Calculated properties

the reaction CH3CH2OH* → CH3CHOH* + H* on Mo(110) precovered with 10.7 F per nm², 1.12 nm² cell by r2SCAN+rVV10//rev-vdW-DF2 (remark: the same calculation in rev-vdW-DF2 missed its lab check on clean surfaces' barriers; the layer has a lower arrangement that the search missed; the barrier may be too high, as the path starts above the reactants' lowest state; the layer rearranges into a higher form than its reference, and a lower one may exist) => E_a from the adsorbed reactant 1.15 eV, coverage-induced shift of the transition-state energy from its clean-surface value, both relative to the gas phase 0.23 eV
reaction Rh(Me-amd)* → Rh(CH3NC(CH3)NCH2)* + H* on Rh(111), Me-amd: N,N'-dimethylacetamidinate by r2SCAN+rVV10//rev-vdW-DF2 (remark: the same calculation in rev-vdW-DF2 missed its lab check; the slab's lower magnetic state isn't used) => E_a from the adsorbed reactant 0.47 eV
fragmentation of surface-bound Al(CH3CH(CH2)CH3)3I into Al(CH3CH(CH2)CH3)2I and CH3CH(CH2)CH3 adsorbates on the aluminum-terminated (110) face of Al3Ti by optB88-vdW//rev-vdW-DF2 (remark: the same calculation in rev-vdW-DF2 missed its lab check) => E_a from the adsorbed reactant 0.94 eV
SiH2CH2CHCH2* -> SiHCH2CHCH2* + H* on PtSi(011) with Si termination, in the b < a < c setting by RPBE//rev-vdW-DF2 => E_a from the adsorbed reactant 0.26 eV